First-principles data

[HSE06] CuAgGe4P6 (Cm): ΔH_mix relative to CuGe2P3 (Imm2) and AgGe2P3 (Imm2) = 8.018 meV atom⁻¹